First-principles data

Within HISS, Y₄Ni₂SnGe₄ in P-1, triclinic is found to have an electronic density of states near the Fermi level (within about 0.4 eV) of 0.272 states/eV per atom.
Within r2SCAN+SOC, a substitutional Sc atom (Sc_Ta) in α-Ta (substitution level 1/32) is found to have an electronic density of states near the Fermi level (within about 0.4 eV) of 1.304 states/eV per atom.
Within DFT-PBEsol, HfTiPt₃Ni₃ in Fmmm, orthorhombic (remark: doubtful: the average over energy may be far from the value at the Fermi level itself, and can even change the other way) is found to have an electronic density of states near the Fermi level (within about 0.4 eV) of 0.511 states/eV per atom.
Within MS-PBEl, TiTa3Nb2C3 in P3m1 is found to have an electronic density of states near the Fermi level (within about 0.4 eV) of 0.495 states/eV per atom.
La₅Zn₂Sn in I4/mcm, tetragonal was studied in r2SCAN+SOC, where its electronic density of states near the Fermi level (within about 0.4 eV) equals 1.091 states/eV per atom.
Within DFT-PBEsol, an Au substitutional on Ag (Au_Ag) (next to 3 Ga and 6 Sc) in ScAgGa in P31m, trigonal (substitution level 1/9) is found to have an electronic density of states near the Fermi level (within about 0.4 eV) of 0.469 states/eV per atom.
Ta substituting for Mo (8-fold site) in Mo6Cr7 in R-3m (1 in 24) was studied in DFT-PBEsol, where its electronic density of states near the Fermi level (within about 0.4 eV) equals 1.122 states/eV per atom.
Within MS-PBEl, a Zn substitutional on Pt (Zn_Pt) in tetragonal Pt₂Si (substitution level 1/16) is found to have an electronic density of states near the Fermi level (within about 0.4 eV) of 0.315 states/eV per atom.
Within rVV10, CsAgF3 in Cmmm is found to have an electronic density of states near the Fermi level (within about 0.4 eV) of 0.270 states/eV per atom.
Within hybrid DFT (HSE06), a Co substitutional on Si (Co_Si) in Zr₂Si in I4/mcm, tetragonal (substitution level 1/8) is found to have an electronic density of states near the Fermi level (within about 0.4 eV) of 0.566 states/eV per atom.
A Zn substitutional on Al (Zn_Al) (10-fold site) in NiAl₂ in I4/mmm, tetragonal (substitution level 1/20) was studied in DFT (r2SCAN), where its electronic density of states near the Fermi level (within about 0.4 eV) equals 0.380 states/eV per atom.
An Au substitutional on Cu (Au_Cu) in L12 PdCu₃ in Pm-3m, cubic (doped with 8.33% gold) was studied in DFT (LDA), where its electronic density of states near the Fermi level (within about 0.4 eV) equals 0.353 states/eV per atom.
Within BEEF-vdW, a neutral Mo vacancy (site 1 of 2) in Mo2Ru3Co3 in Amm2 (32-atom cell) is found to have an electronic density of states near the Fermi level (within about 0.4 eV) of 1.125 states/eV per atom.
Ba₆PtSb₂ in P31m, trigonal was studied in r2SCAN+SOC, where its electronic density of states near the Fermi level (within about 0.4 eV) equals 0.881 states/eV per atom.
The neutral H interstitial (Hᵢ) in Ti₂Rh₉Cu in P4/mmm, tetragonal (48-atom supercell) was studied in optPBE-vdW, where its electronic density of states near the Fermi level (within about 0.4 eV) equals 0.915 states/eV per atom.
A Mn substitutional on Cu (Mn_Cu) in Au₃Cu in Pm-3m, cubic (doped with 12.5% manganese) was studied in hybrid DFT (HSE06), where its electronic density of states near the Fermi level (within about 0.4 eV) equals 0.254 states/eV per atom, its spin polarisation of the electronic states near the Fermi level equals -1.63 %, its M_tot per cell equals 4.88 Bohr magnetons and its maximum atom-resolved spin moment equals 4.615 Bohr magnetons.
A neutral Mo vacancy (site 1 of 2) in ZrMoN2 in R-3 (48-atom cell) was studied in OFR2, where its electronic density of states near the Fermi level (within about 0.4 eV) equals 0.328 states/eV per atom.
W₂Sn₂S₇Se in Cm, monoclinic was studied in hybrid DFT (HSE06), where its electronic density of states near the Fermi level (within about 0.4 eV) equals 0.218 states/eV per atom.
Within r2SCAN+rVV10, an O substitutional on B (O_B) in AlB₂ in P6/mmm, hexagonal (doped with 2.08% oxygen) is found to have an electronic density of states near the Fermi level (within about 0.4 eV) of 0.116 states/eV per atom.
Within v2-sregTM, a W substitutional on Mo (W_Mo) in MoVSe₂Te₂ in P3m1, trigonal (substitution level 1/4) is found to have an electronic density of states near the Fermi level (within about 0.4 eV) of 0.243 states/eV per atom, a spin polarisation of the electronic states near the Fermi level of -27.28 %, a M_tot per cell of 3.465 Bohr magnetons and a maximum atom-resolved spin moment of 0.891 Bohr magnetons.
Pt₂Si₃ in P6₃/mmc, hexagonal was studied in MS-B86bl, where its electronic density of states near the Fermi level (within about 0.4 eV) equals 0.267 states/eV per atom.
Within DFT (r2SCAN), a Sc substitutional on Hf (Sc_Hf) in Hf₂V₃Rh in R-3m, rhombohedral (substitution level 1/8) (remark: doubtful: the average over energy may be far from the value at the Fermi level itself, and can even change the other way) is found to have an electronic density of states near the Fermi level (within about 0.4 eV) of 0.884 states/eV per atom.
Mg₃Pd₃In in R-3m, rhombohedral was studied in vdW-DF3-opt1, where its electronic density of states near the Fermi level (within about 0.4 eV) equals 0.358 states/eV per atom.
Sr3CaZn4 in P4/mmm was studied in hybrid DFT (HSE06), where its electronic density of states near the Fermi level (within about 0.4 eV) equals 0.615 states/eV per atom.
A neutral F monovacancy (V_F) (site 3 of 5) in Pd₂F₅ in P-1, triclinic (28-atom supercell) was studied in DFT-PBEsol, where its electronic density of states near the Fermi level (within about 0.4 eV) equals 0.537 states/eV per atom.
Within DFT (LDA), ZrV₃Mo₂Ge₄ in Amm2, orthorhombic is found to have an electronic density of states near the Fermi level (within about 0.4 eV) of 0.857 states/eV per atom.
A Li substitutional on Cu (Li_Cu) in SrCuGe in P-6m2, hexagonal (substitution level 1/8) was studied in r2SCAN+rVV10, where its electronic density of states near the Fermi level (within about 0.4 eV) equals 0.539 states/eV per atom.
A Sb substitutional on Ti (Sb_Ti) in TiAl₂ in I4₁/amd, tetragonal (substitution level 1/8) was studied in DFT-PBEsol, where its electronic density of states near the Fermi level (within about 0.4 eV) equals 0.529 states/eV per atom.
Within rMS-RPBEl, a neutral Se monovacancy (V_Se) in In₂Se in P6₃/mmc, hexagonal (24-atom supercell) is found to have an electronic density of states near the Fermi level (within about 0.4 eV) of 0.345 states/eV per atom.
LaScPtNiZn₄ in Amm2, orthorhombic was studied in mBEEF, where its electronic density of states near the Fermi level (within about 0.4 eV) equals 0.489 states/eV per atom.
Within DFT-PBEsol, a Rh substitutional on Ni (Rh_Ni) in LaNiO₃ in R-3c, rhombohedral (doped with 12.5% rhodium) is found to have an electronic density of states near the Fermi level (within about 0.4 eV) of 0.419 states/eV per atom, a spin polarisation of the electronic states near the Fermi level of -3.75 %, a M_tot per cell of 1.143 Bohr magnetons and a maximum atom-resolved spin moment of 0.156 Bohr magnetons.
Ag substituting for Mg in MgZrRh in P4/nmm (1 in 18) was studied in DFT-PBEsol, where its electronic density of states near the Fermi level (within about 0.4 eV) equals 0.614 states/eV per atom.